Computed values

| formula | system | method | remark | result |
|---|---|---|---|---|
| hydroxylated α-Al2O3(0001), with 15.3 bridging OH per nm² | surface O atom (bonded to H and 2 Al, and to Hf of the adsorbate; donating 2 H bonds to O; 0.1 Å above the adsorbate-free surface's top heavy atom) beside the adsorbed product of the step O-H* + HfBr4 → O-HfBr3* + HBr, coverage 0.73 per nm² | r2SCAN ΔSCF on r2SCAN+rVV10 geometries | its lab check passed, but had no case like this; the product may have lower forms | binding energy E_b of the oxygen 1s level with respect to the vacuum level of the surface without adsorbates (calibrated to one measured line) 536.00 eV; O 1s binding energy shift relative to the substrate peak 1.76 eV; initial-state component of the O 1s binding energy shift with respect to the substrate line 1.41 eV; final-state contribution to the O 1s core-level shift relative to the substrate peak 0.35 eV |
| amorphous HfO2 with 6.7 OH per nm² | surface O atom (bonded to H and Hf, and to Si of the adsorbate; 0.1 Å below the adsorbate-free surface's top heavy atom; one of 2 alike) beside intact adsorbed SiCl4, coverage 0.84 per nm² | HSE06 ΔSCF on r2SCAN+rVV10 geometries | its lab check passed, but had no case like this; one small patch, and a learned potential made the glass; at best metastable, as a reacted form is lower | binding energy E_b of the oxygen 1s level with respect to the vacuum level of the surface without adsorbates (calibrated to one measured line) 537.03 eV; O 1s binding energy shift relative to the substrate peak 2.68 eV |
| amorphous InGaZnO4 bearing 6.9 OH groups per square nanometer | surface O atom (bonded to Zn and Ga, and to C of the adsorbate; 0.5 Å below the adsorbate-free surface's top heavy atom) beside intact adsorbed CO2, coverage 0.86 × 10¹⁴ cm⁻² | HSE06 ΔSCF on r2SCAN+rVV10 geometries | its lab check passed, but had no case like this; one small patch, and a learned potential made the glass; the surface is metastable, as it has a lower form; at best metastable, as a reacted form is lower; a bond of the surface opens | binding energy E_b of the oxygen 1s level with respect to the vacuum level of the surface without adsorbates (calibrated to one measured line) 536.82 eV; O 1s binding energy shift relative to the substrate peak 2.28 eV |
| SiO2(101) (α-cristobalite, single SiOH: 4.9 nm⁻²) | O atom (in a molecule with no bond to the surface; bonded to C; one of 2 alike) of intact adsorbed CoCp(CO)2, coverage 0.61 × 10¹⁴ cm⁻² | PBEsol ΔSCF on r2SCAN+rVV10 geometries | its lab check passed, but had no case like this | binding energy E_b of the oxygen 1s level with respect to the vacuum level of the surface without adsorbates (calibrated to one measured line) 539.44 eV; O 1s binding energy shift relative to the substrate peak 1.50 eV |
| OH/H-terminated Si(100)-(2×1) (one of each per dimer, all OH on the same side of the dimer row) | O atom (in C3H6O2; bonded to H and C) of reacted EtCOOH (inserted into a surface Si-Si bond), coverage 0.85 × 10¹⁴ cm⁻² | PBEsol ΔSCF on r2SCAN+rVV10 geometries | other products may be lower | binding energy E_b of the oxygen 1s level with respect to the vacuum level of the surface without adsorbates (calibrated to one measured line) 537.17 eV |
| hydroxylated h-La2O3(0001) with 10.0 OH nm⁻² | surface O atom (bonded to H and 3 La; 0.3 Å below the surface's top heavy atom; one of 10 alike) | HSE06 ΔSCF on r2SCAN+rVV10 geometries | its lab check passed, but had no case like this; one of several forms of this termination; the surface is metastable, as it has a lower form; a little less sure, as it converged slowly | O 1s binding energy (referenced to the vacuum level, calibrated to one measured line) 534.62 eV |
| clean (100)-oriented TiN surface | O atom (bonded to C and Si, and to Ti of the surface) of intact adsorbed SiMe3(OMe), coverage 0.86 × 10¹⁴ cm⁻² | r2SCAN ΔSCF on r2SCAN+rVV10 geometries | its lab check passed, but had no case like this; the hole is probably overscreened in this small cell | O 1s core-level binding energy relative to E_F (calibrated against one experimental peak) 534.13 eV |
| clean (110)-oriented RuAl surface | O atom (in C4O4W; bonded to C, and to Ru of the surface; O-C 1.22 Å, O-surface Ru 2.27 Å) of reacted W(CO)6 (split into C4O4W (on Al and Ru) and 2 × CO (on Ru)), coverage 1.00 × 10¹⁴ cm⁻² | PBEsol ΔSCF on r2SCAN+rVV10 geometries | its lab check passed, but had no case like this; other products may be lower | O 1s core-level binding energy relative to E_F (calibrated against one experimental peak) 531.17 eV |
| bare rutile-phase TiO2 (110) substrate | - | r2SCAN ΔSCF on r2SCAN+rVV10 geometries | - | O 1s core-level binding energy of an interior atom about 4 Å below the surface (relative to vacuum, calibrated against one experimental peak) 536.06 eV |
| 0.25 ML O(hcp)/Ru(0001)-(2×2) | O atom (bonded to C, and to Ru of the surface) of intact adsorbed benzaldehyde, coverage 0.99 × 10¹⁴ cm⁻² | PBEsol ΔSCF on r2SCAN+rVV10 geometries | its lab check passed, but had no case like this; a bond of the surface opens | O 1s core-level binding energy relative to E_F (calibrated against one experimental peak) 530.52 eV |
| bare tetragonal SrTiO3(001), SrO-ended | - | PBEsol ΔSCF on r2SCAN+rVV10 geometries | its lab check passed, but had no case like this; the real surface's full reconstruction is left out | O 1s core-level binding energy of an interior atom about 4 Å below the surface (relative to vacuum, calibrated against one experimental peak) 531.76 eV |
| hydroxyl-covered monoclinic ZrO2(-111) with a bridging OH density of 4.5 × 10¹⁴ cm⁻² | surface O atom (bonded to H and 2 Zr; level with the surface's top heavy atom; one of 3 alike) | r2SCAN ΔSCF on r2SCAN+rVV10 geometries | its lab check passed, but had no case like this | O 1s binding energy (referenced to the vacuum level, calibrated to one measured line) 535.68 eV; O 1s binding energy shift relative to the substrate peak 1.02 eV; initial-state component of the O 1s binding energy shift with respect to the substrate line 0.07 eV; final-state contribution to the O 1s core-level shift relative to the substrate peak 0.95 eV |
| SiO2/GaN(1-100) stack | mean line of the regular O atoms inside the amorphous SiO2 in a stack | PBEsol ΔSCF on HSE06 geometries | one small model of the interface | energy separation between the O 1s core level and the GaN VBM, after calibration to one experimental XPS peak 530.69 eV |
| bare Ge(100) p(2×2) surface with tilted dimers | O atom (bonded to H and C) of intact adsorbed acetic acid, coverage 0.78 × 10¹⁴ cm⁻² | HSE06 ΔSCF on r2SCAN+rVV10 geometries | less sure, as electrons probably drifted into a level that the hole pulls down | binding energy E_b of the oxygen 1s level with respect to the vacuum level of the surface without adsorbates (calibrated to one measured line) 538.91 eV |
| o-HfO2(100) on a-Al2O3 | mean line of the regular O atoms inside the amorphous Al2O3 in a stack | PBEsol ΔSCF on HSE06 geometries | one small model of the interface; the band offset between the layers probably has the wrong sign | core-level O 1s binding energy (from the valence band maximum of orthorhombic HfO2, calibrated to one measured line) 529.24 eV |
| Al2O3 on As-terminated GaAs(001) | mean line of the regular O atoms inside the amorphous Al2O3 in a stack | HSE06 ΔSCF | one small model of the interface | energy separation between the O 1s core level and the GaAs VBM, after calibration to one experimental XPS peak 532.16 eV |